At the rev-vdW-DF2 level, the band of the symmetric Si-C stretch of CH3 bonded to Si (mixed with the motion of the slab's own bonds; one mode per cell) at the reacting site after the step O-H* + SiMe3(OEt) → O-SiMe2(OEt)* + CH4 on amorphous SiO₂ surface carrying 4.1 × 10¹⁴ OH/cm² (1.5 nm² surface cell) (remark: such values missed their lab check in r2SCAN+rVV10; one small patch, and a learned potential made the glass; the product may have lower forms; less sure, as it couples to atoms that were held) shows a harmonic wavenumber of 712 cm-1.